We ran r2SCAN+D4 on ScOBr [Cmcm] and found that its formation energy is -3.08 eV per atom.
We ran DFT-PBEsol on PdLi₃Si [#160] and found that its formation energy is -0.49 eV per atom.
We ran DFT-r2SCAN on Ta₃Rb₄SbO₁₂ [#5] and found that its formation energy is -2.58 eV per atom.
When LuRh3B2 [P6/mmm] is calculated with DFT-PBE, the formation energy is -0.70 eV per atom.
We ran DFT-PBEsol on Ni7P4 [P-43m] and found that its formation energy is -0.51 eV per atom.
When Ir₃Lu₃H [#47] is calculated with r2SCAN+rVV10, the formation energy is -0.89 eV per atom.
We ran DFT-r2SCAN on Zr₂CSb [#194] and found that its formation energy is -0.90 eV per atom.
We ran DFT-r2SCAN on SnBi₂Te₂ [#166] and found that its formation energy is -0.10 eV per atom.
When Sn₄IrHf [#125] is calculated with DFT-PBEsol, the formation energy is -0.25 eV per atom.
When Mg2RuH6 [P-3] is calculated with DFT-r2SCAN, the formation energy is -0.29 eV per atom.
We ran DFT-r2SCAN on Rb3TlPb4O6 [R3] and found that its formation energy is -1.27 eV per atom.
When Mg₃CaCs₄F₁₂ [#166] is calculated with DFT-r2SCAN, the formation energy is -3.58 eV per atom.
When RbGeF₃ [#160] is calculated with DFT-r2SCAN, the formation energy is -2.57 eV per atom.
We ran DFT-HSE06 on SnPdS [#198] and found that its formation energy is -0.56 eV per atom.
We ran r2SCAN+rVV10 on Mo₃NaS₃ [#74] and found that its formation energy is -0.82 eV per atom.
When NaAlSiS4 [I-4] is calculated with DFT-r2SCAN, the formation energy is -1.14 eV per atom.